Simulation summary

Crystal; System; Theory; Remark; Mean length of the stretching bonds [Å]
bare Ru(0001); band of the symmetric W-F stretch of F bonded to W (one mode per cell) at the reacting site before the step WF4* → WF3* + F* (earlier: WF6 dissociates at its bond to F, then the fragment gives F to the face), 1.0 nm² cell; rev-vdW-DF2; -; 1.858
(001)-oriented silicon (2×1 surface, bare apart from the active site); band of the C-H stretch of CH bonded to three Si (one mode per cell) at the reacting site before the step Cl* + H* → HCl(g) (at neighbouring atoms of two dimers in one row (Si-Cl and C-H)), computational cell 2.4 nm² in area; rev-vdW-DF2; -; 1.110
Q³ α-cristobalite SiO2(101) surface (4.9 SiOH nm⁻²); "band of the Si-O stretch of O bonded to Mo and Si (mixed with the symmetric Mo-O stretch of O bonded to Mo; Mo-O stretch of O bonded to Mo and Si; one mode per cell) at the reacting site after the step O-SiMe3* + MoO2Cl2 → O-MoO2Cl* + SiMe3Cl (earlier: SiMe3(NMe2) binds at O-H and loses NMe2 as HNMe2), computational cell 1.6 nm² in area"; DFT (PBEsol); the product may have lower forms; 1.641
clean (111) surface of iridium; "band of the C-H stretch of CH3 bonded to N (the higher in wavenumber of 2 such; 2 modes per cell) at the reacting site before the step SiMe3* → SiMe2* + Me* (earlier: SiMe3(NMe2) dissociates at its bond to NMe2), computational cell 1.0 nm² in area"; rev-vdW-DF2; -; 1.105